Simulation summary

Within r²SCAN, a magnesium-on-silicon substitution neighboring a phosphorus-on-carbon substitution in 4H-carborundum (4H polytype, charge +1, nearly C3v symmetry, atom: the defect's Mg, with 4 C and 1 P as neighbours) (remark: the ground state's spin is unsure) is found to have a single-atom (Einstein) wavenumber (stiffest axis, with all other atoms held) of 393 cm-1, a single-atom (Einstein) wavenumber (middle axis, with all other atoms held) of 370 cm-1 and a single-atom (Einstein) wavenumber (softest axis, with all other atoms held) of 360 cm-1.